Calculated properties

Compound  Space group  Case  Functional  Remark  Result
Mo1 Ni5 Pt6  Cmmm, orthorhombic  neutral missing Pt atom (next to 2 Mo, 6 Ni and 4 Pt), periodic cell with 36 atoms  GAM  -  density of states within about 0.4 eV of the Fermi level 1.199 states/eV per atom; spin polarisation near the Fermi level -42.57 %; net spin moment of the cell 10.04 μB; largest spin moment on one atom 0.763 μB
In1 Pb3 Zr5  P6_3/mcm, hexagonal  Na substituting for Zr (7-fold site), 1/20 substitution  DFT (PBEsol)  -  density of states within about 0.4 eV of the Fermi level 0.714 states/eV per atom
Cd3 Mg3 S5 Te1  Cm, monoclinic  -  DD-r2SCANH  -  computed widest gap near the Fermi level 2.864 eV; computed gap between filled and empty levels 2.864 eV
V2Sn  I4/mmm  (100) surface, 8.1 Å film  r2SCAN meta-GGA  -  work function 3.79 eV
Pd1 Sc2 Zn6  C2/m, monoclinic  (100) face, film thickness 9.0 Å  HSE06 hybrid DFT  -  work function 3.63 eV
Ge1 Th2  I4/mcm, tetragonal  -  N12  -  density of states within about 0.2 eV of the Fermi level 0.750 states/eV per atom
Au8 Ta1 Zr1  Cmmm, orthorhombic  -  HSEsol  -  computed band gap 0.00 eV
RbAg3Se2  P-3m1  -  vdW-DF  doubtful: it relaxed to a cell whose proportions differ from the given one's by over 8%  elastic constant C33 17.05 GPa; elastic constant C44 14.79 GPa; Poisson's ratio (Hill average) 0.269; longitudinal speed of sound in a polycrystal 2.422 km/s; transverse speed of sound in a polycrystal 1.362 km/s; elastic Debye temperature 142.5 K
Pb5 S1 Se3 Te1  Cm, monoclinic  -  r2SCAN meta-GGA  -  lattice constant a 7.605 Å; lattice constant b 4.391 Å; lattice constant c 18.09 Å
As1 Cd1 Ge1 P1  I2_12_12_1, orthorhombic  -  TPSSh  doubtful: it includes the strain energy of another functional's geometry  energy of mixing from CdGeP2 and CdGeAs2 in the I-42d structure 5.724 meV/atom
Fe1 O6 Pd2  -  Pt substituting for Pd in a sheet, 1/8 substitution  DFT-LDA  -  density of states within about 0.4 eV of the Fermi level 0.420 states/eV per atom; spin polarisation near the Fermi level -92.03 %; net spin moment of the cell 8.003 μB; largest spin moment on one atom 1.801 μB
Ru2PtAl3  Cmmm  -  WC  -  density of states within about 0.4 eV of the Fermi level 0.366 states/eV per atom
Ga4 P3 Sb1  Cm, monoclinic  -  r2SCAN+D3(BJ)+SOC  doubtful: it includes the strain energy of another functional's geometry  formation energy -0.39 eV/atom
Cu1 Ga2 La1 Pt4  R-3m, rhombohedral  -  BEEF-vdW  -  density of states within about 0.2 eV of the Fermi level 0.410 states/eV per atom
Fe4 Ge2 Hf1  P4_2/mnm, tetragonal  (100) face, film thickness 10.4 Å  r2SCAN meta-GGA  -  mean distance to the nearest neighbour 2.453 Å; distance between the film's outermost nuclei 9.890 Å; shortest distance between two atoms 2.355 Å
Cu2 Ge1 La1 Si1  I4mm, tetragonal  -  DFT (PBEsol)  -  density of states within about 0.4 eV of the Fermi level 0.282 states/eV per atom